First-principles data

DFT (r2SCAN) run on MnFeO4H2 (P21) finished: largest atomic magnetic moment = 3.75 μB, net magnetization = 0.00 T, E(lowest non-FM order) − E(FM) = -213 meV per magnetic atom
r2SCAN+U run on calcium dysprosium vanadium oxide CaDyV2O6 (P1) (remark: 4f moments left out) finished: largest atomic magnetic moment = 1.40 μB, net magnetization = 0.32 T, E(lowest non-FM order) − E(FM) = 3 meV per magnetic atom
r2SCAN+U run on Co4B6O13 (I-43m) finished: largest atomic magnetic moment = 2.52 μB, net magnetization = 0.00 T, E(lowest non-FM order) − E(FM) = -13 meV per magnetic atom
DFT (r2SCAN) run on NaGeOsO6 (P312) finished: largest atomic magnetic moment = 0.35 μB, net magnetization = 0.00 T, E(lowest non-FM order) − E(FM) = -19 meV per magnetic atom